Simulation summary

nickel dioxide (NiO2), point defect S_O in a sheet, 1 in 24 | HSEsol (remark: doubtful) | conduction band minimum below the vacuum level 6.4 eV
chalcopyrite copper aluminum ditelluride, point defect Ti_Cu, 1 in 8 | DFT-PBEsol | net spin magnetisation per cell 2.924 μB | maximum local spin moment 1.579 μB
intermetallic Mg9In2Sn (P4/mmm) | DFT (LDA) | density of states within about 0.4 eV of the Fermi energy 0.378 states/eV per atom
intermetallic HfAuIn (Cmcm), (001)-oriented surface, 8.4 Å film | DFT-PBEsol | E_surf 1.4 J/m2
NbRhCoGa (F-43m) | PBEsol+DMFT | largest long-lived d-shell local moment in the paramagnetic state 1.212 μB | largest instantaneous d-electron local moment 1.689 μB
Na2Ge3P3 (P-1), point defect Ca_Na (12-fold site), 1 in 8 | DFT-PBEsol | energy of substitution -0.5 eV
strontium cadmium oxide Sr2CdO3 (P-3m1), (10-10)-oriented surface, 12.3 Å film | DFT-HSE06 | E_surf 1.3 J/m2
intermetallic Mn3Al4 (I4/mmm) | MS-PBEl | density of states within about 0.4 eV of the Fermi energy 0.575 states/eV per atom | spin polarisation in the vicinity of the Fermi level -33.82 % | maximum local spin moment 1.040 μB
Zr4NS (I41md) | DFT (LDA) | density of states within about 0.4 eV of the Fermi energy 0.539 states/eV per atom
thulium nickel phosphide TmNi2P2 (I4/mmm), (100)-oriented surface, 3.8 Å film | DFT-r2SCAN | density of states within about 0.2 eV of the Fermi energy 0.951 states/eV per atom | spin polarisation in the vicinity of the Fermi level -54.20 % | maximum local spin moment 1.488 μB
MgCd6S3Te4 (R3m), point defect Vac_Cd^× (site 3 of 6), 42-atom cell | HISS (remark: doubtful: the moment doesn't fit the electron count, so bands are partly filled on this k-mesh) | calculated largest eigenvalue gap in the neighborhood of the Fermi level 0.780 eV | calculated E_gap (HOMO-LUMO) 0.000 eV | net spin magnetisation per cell 1 μB | maximum local spin moment 0.146 μB
tin aluminum oxide SnAl2O4 (Ama2), point defect Vac_Sn^×, 42-atom cell, from the pure elements | rev-vdW-DF2 (remark: doubtful: it includes the strain energy of another functional's geometry) | defect formation enthalpy ΔH_f 4.7 eV
ordered HfTa0.5Nb0.5C2 (I4/mmm), point defect Cl_C (next to 4 Hf, 1 Nb and 1 Ta), 1 in 16 | DFT-r2SCAN | density of states within about 0.4 eV of the Fermi energy 0.266 states/eV per atom
FeNi6 (I4/mmm) | EAM (force field) | minimum optical phonon frequency ω_min at the Γ point (imaginary modes negative) 104.0 1/cm
Ga6Te4SeS (Cm), sheet, 1 layer | HSE12 (remark: doubtful) | ionization energy 5.9 eV
Ru2Ni3Cu2 (R-3m), Au substituting for Ni (next to 12 Ni), 16.7% Au | PBEsol+DMFT | largest long-lived d-shell local moment in the paramagnetic state 0.351 μB | largest instantaneous d-electron local moment 1.575 μB
ZnIn4P4S (R3m), (11-20)-oriented surface, 8.2 Å film | DFT-HSE06 | calculated band gap 2.0 eV
barium titanium vanadium oxide BaTiV2O8 (C2/m), point defect N_O (site 1 of 3), 1 in 32 | DFT-HSE06 | calculated largest eigenvalue gap in the neighborhood of the Fermi level 2.120 eV | calculated E_gap (HOMO-LUMO) 2.120 eV | net spin magnetisation per cell 1 μB | maximum local spin moment 0.634 μB
double perovskite Ca2OsInO6, point defect Ca_In^×, 40-atom cell | B3LYP (remark: not the ground state; doubtful: the run may have ended in a false, metastable or unconverged electronic or spin state) | calculated largest eigenvalue gap in the neighborhood of the Fermi level 1.088 eV | calculated E_gap (HOMO-LUMO) 0.000 eV | maximum local spin moment 1.578 μB
HfNi3Ge2 (P63/mmc), neutral Hf vacancy, 36-atom cell, from the pure elements | r2SCAN+rVV10 | defect formation enthalpy ΔH_f 3.3 eV
magnesium gallium tin nitride MgGaSnN3 (Cc), point defect Ga_Sn^×, 36-atom cell, from the pure elements | DFT-HSE06 (remark: doubtful: it includes the strain energy of another functional's geometry) | defect formation enthalpy ΔH_f 1.1 eV
Ta7NbC8 (P2/m), Si substituting for C (site 4 of 4), 1 in 16 | DFT-r2SCAN | density of states within about 0.4 eV of the Fermi energy 0.304 states/eV per atom
Al3AsSb2 (I-4m2), point defect Vac_Sb^×, 54-atom cell | DFT-r2SCAN | average outward displacement of the defect's nearest neighbors -0.269 Å | largest displacement of a host atom 0.602 Å
intermetallic Co2AuCu3Sn6 (P312), point defect Fe_Co (next to 2 Cu and 6 Sn), 1 in 6 | MS0 (remark: doubtful: it includes the strain energy of another functional's geometry) | energy of substitution 0.3 eV
potassium lithium palladium chloride KLiPdCl6 (P312) | RS-DDH | calculated largest eigenvalue gap in the neighborhood of the Fermi level 4.109 eV | calculated E_gap (HOMO-LUMO) 4.109 eV
Ti3VC2N2 (C2/m) | PBEsol+DMFT | largest long-lived d-shell local moment in the paramagnetic state 0.514 μB | largest instantaneous d-electron local moment 1.805 μB | effective mass enhancement 1.384
ordered LaPd2Ga0.5Al1.5 (C222) | DFT-PBEsol | density of states within about 0.4 eV of the Fermi energy 0.660 states/eV per atom
yttrium titanium germanide YTiGe (I4/mmm), (100)-oriented surface, 8.0 Å film | DFT-r2SCAN | density of states within about 0.2 eV of the Fermi energy 0.551 states/eV per atom | spin polarisation in the vicinity of the Fermi level 37.62 % | maximum local spin moment 1.548 μB
intermetallic ZrNi2In5 (I4/mmm), (100)-oriented surface, 6.5 Å film | DFT-r2SCAN | WF 4.3 eV
In6GaAs6Sb (P1), neutral As vacancy (site 3 of 6), 28-atom cell, from the pure elements | N12 | defect formation enthalpy ΔH_f 2.5 eV
intermetallic MgTiGa2 (P4/mmm), point defect Cd_Mg, 1 in 8 | MS-B86bl (remark: doubtful: it includes the strain energy of another functional's geometry) | energy of substitution 0.3 eV
beta-quartz GeO2 (P6222) | DFT-PBEsol | enthalpy of formation -1.6 eV atom⁻¹; vs experiment: GeO2 (phase not stated): formation enthalpy = -138.7 kcal/mol (crystalline)